Calculations on Pb₃ZrTi₂O₉ (Pm, #6) (ε_biax = +0.8% in the (010) plane) with DFT (PBE) yield a strain energy per atom of 0.450 meV/atom and a mean in-plane stress σ∥ (positive = tensile) of 0.871 GPa.
Calculations on Ga₅AlP₄As₂ (P3m1, #156) (ε = +1.6% along [112̄0], all other strain components zero) with GFN1-xTB (tight binding) yield a strain energy per atom of 1.563 meV/atom and an axial stress under uniaxial loading (tensile positive) of 1.337 GPa.
With r2SCAN meta-GGA, we obtain for Ta₅W₂C₇ (R3̄m, #166) ((0001) in-plane biaxial strain of +2.25%, no out-of-plane cell relaxation) (remark: doubtful) a strain energy per atom of 26.67 meV/atom.
Calculations on Ge₇Si (C2/m, #12) ((001) in-plane biaxial strain of +1%, no out-of-plane cell relaxation) with DFT-LDA yield a strain energy per atom of 2.566 meV/atom and a mean in-plane stress σ∥ (positive = tensile) of 1.869 GPa.
With PBE+D3(BJ), we obtain for W₄Se₅Te₃ (P3m1, #156) (-1.5% [11̄00] uniaxial strain) a strain energy per atom of 2.727 meV/atom and an axial stress under uniaxial loading (tensile positive) of -2.700 GPa.
Calculations on TiPtSi (Pnma, #62) (ε_biax = +0.8% in the (001) plane) with r2SCAN meta-GGA yield a strain energy per atom of 2.161 meV/atom and a mean in-plane stress σ∥ (positive = tensile) of 2.811 GPa.
With MACE-MPA-0+D3(BJ) (machine-learned potential), we obtain for W₂Mo₂S₇Se (Cm, #8) (+0.5% [001] uniaxial strain) a strain energy per atom of 0.325 meV/atom and an axial stress under uniaxial loading (tensile positive) of 1.169 GPa.
With EAM (force field), we obtain for Fe₇Ni (C2/m, #12) (ε_biax = +2% in the (001) plane) a strain energy per atom of 11.63 meV/atom and a mean in-plane stress σ∥ (positive = tensile) of 7.722 GPa.
Calculations on Mg₂PBr (P3m1, #156) (ε_biax = -3.6% in the (0001) plane) with DFT (PBE) yield a strain energy per atom of 22.67 meV/atom and a mean in-plane stress σ∥ (positive = tensile) of -4.530 GPa.
With r2SCAN meta-GGA, we obtain for wurtzite GaN (P63mc) (+3.6% biaxial strain in the (0001) plane) a strain energy per atom of 37.53 meV/atom and a mean in-plane stress σ∥ (positive = tensile) of 13.91 GPa.
With MACE-MPA-0 (machine-learned potential), we obtain for Y₂Ni₃PCl (R3m, #160) (+1% [0001] uniaxial strain) (remark: doubtful: it relaxed to a cell whose proportions differ from the given one's by over 8%) a strain energy per atom of 0.163 meV/atom and an axial stress under uniaxial loading (tensile positive) of 0.266 GPa.
With DFT-LDA, we obtain for cubic zinc sulfide (ε_biax = -0.5% in the (111) plane) a strain energy per atom of 0.500 meV/atom and a mean in-plane stress σ∥ (positive = tensile) of -0.867 GPa.
Calculations on HfZrTi₂N₄ (Pmmm, #47) ((010) in-plane biaxial strain of +1.6%, no out-of-plane cell relaxation) with SevenNet-l3i5 (machine-learned potential) yield a strain energy per atom of 10.27 meV/atom and a mean in-plane stress σ∥ (positive = tensile) of 9.090 GPa.
Calculations on PtNi₅Si₃ (Amm2, #38) (ε_biax = -1.2% in the (001) plane) with PET-OMat-S (machine-learned potential) (remark: doubtful: it relaxed to a cell whose proportions differ from the given one's by over 8%) yield a strain energy per atom of 2.523 meV/atom and a mean in-plane stress σ∥ (positive = tensile) of -2.772 GPa.
Calculations on ZrSiS (P4/nmm) (+1.6% uniaxial strain along [100], other dimensions held) with DFT (PBE) yield a strain energy per atom of 3.266 meV/atom and an axial stress under uniaxial loading (tensile positive) of 3.889 GPa.
Calculations on spinel trinickel tetrasulfide (ε = +3% along [111], all other strain components zero) with PET-OMat-S (machine-learned potential) yield a strain energy per atom of 7.196 meV/atom and an axial stress under uniaxial loading (tensile positive) of 5.110 GPa.
Calculations on MoSSe (P6̄m2, #187) (shear strain of +2.25% between the [11̄00] and [0001] directions) with GFN1-xTB (tight binding) (remark: doubtful: it relaxed to a cell whose proportions differ from the given one's by over 8%) yield a strain energy per atom of 0.187 meV/atom and a tangential stress of 0.135 GPa.
Calculations on Sc2YN3 (I4/mmm) (+1.6% biaxial strain in the (001) plane, other dimensions held) with PET-OMat-S (machine-learned potential) yield a strain energy per atom of 8.170 meV/atom and a mean in-plane stress σ∥ (positive = tensile) of 6.180 GPa.
With CHGNet 0.3.0+D3(BJ) (machine-learned potential), we obtain for 1T-hafnium diselenide (ε_biax = -3% in the (0001) plane) a strain energy per atom of 8.368 meV/atom and a mean in-plane stress σ∥ (positive = tensile) of -1.802 GPa.
With PBE+D3(BJ), we obtain for antimony telluride (R3̄m, #166) (+1.5% [112̄0] uniaxial strain) a strain energy per atom of 1.094 meV/atom and an axial stress under uniaxial loading (tensile positive) of 0.747 GPa.
With PBE+D3(BJ), we obtain for CdZnP₂S₆ (C2, #5) ((001) in-plane biaxial strain of +2%, no out-of-plane cell relaxation) a strain energy per atom of 6.453 meV/atom and a mean in-plane stress σ∥ (positive = tensile) of 2.618 GPa.
With vdW-DF-cx, we obtain for w-BN (P63mc) (+2% uniaxial strain along [0001]) a strain energy per atom of 7.372 meV/atom and an axial stress under uniaxial loading (tensile positive) of 19.11 GPa.
With DFT (PBE), we obtain for RbF (Fm-3m) (+2% uniaxial strain along [110]) a strain energy per atom of 0.989 meV/atom and an axial stress under uniaxial loading (tensile positive) of 0.693 GPa.
With MACE-MPA-0 (machine-learned potential), we obtain for silica (C2/c, #15) (ε_biax = -1.6% in the (010) plane) a strain energy per atom of 2.116 meV/atom and a mean in-plane stress σ∥ (positive = tensile) of -1.354 GPa.
Calculations on Hg₄ZnTe₅ (I4̄m2, #119) ((110) in-plane biaxial strain of +2.25%, no out-of-plane cell relaxation) with Stillinger-Weber (force field) yield a strain energy per atom of 9.522 meV/atom and a mean in-plane stress σ∥ (positive = tensile) of 2.014 GPa.
With PET-MAD-S 1.6 (machine-learned potential), we obtain for ScGaAl₂N₄ (Pm, #6) (ε_biax = +1.5% in the (010) plane) a strain energy per atom of 5.716 meV/atom and a mean in-plane stress σ∥ (positive = tensile) of 5.223 GPa.
With MACE-MPA-0 (machine-learned potential), we obtain for NbVO₄ (Cmmm, #65) (ε_biax = +0.75% in the (001) plane) (remark: not the ground state) a strain energy per atom of 1.006 meV/atom and a mean in-plane stress σ∥ (positive = tensile) of 1.824 GPa.
Calculations on TaNb₄P₅ (P6̄m2, #187) (ε_biax = +2% in the (0001) plane) with DFT (PBEsol) yield a strain energy per atom of 9.620 meV/atom and a mean in-plane stress σ∥ (positive = tensile) of 5.027 GPa.
Calculations on Pt4SiGe3 (Pm) (+2% biaxial strain in the (100) plane) with PET-OMAD-S (machine-learned potential) yield a strain energy per atom of 5.650 meV/atom and a mean in-plane stress σ∥ (positive = tensile) of 2.843 GPa.
Calculations on CaAuAs (P6₃/mmc, #194) (ε_biax = +2% in the (101̄0) plane) with DFT (PBEsol) yield a strain energy per atom of 5.649 meV/atom and a mean in-plane stress σ∥ (positive = tensile) of 2.066 GPa.
With SevenNet-0+D3(BJ) (machine-learned potential), we obtain for GeSi₂N₄ (Pm, #6) (-2% [001] uniaxial strain) a strain energy per atom of 3.461 meV/atom and an axial stress under uniaxial loading (tensile positive) of -4.970 GPa.
Calculations on cuprite cuprous oxide ((001) in-plane biaxial strain of +2.4%, no out-of-plane cell relaxation) with DFT (PBEsol) yield a strain energy per atom of 8.867 meV/atom and a mean in-plane stress σ∥ (positive = tensile) of 5.712 GPa.